formula, symmetry, functional, cell volume per atom [Å3/atom]
Mo3CoP4, R-3m, r2SCAN+rVV10, 14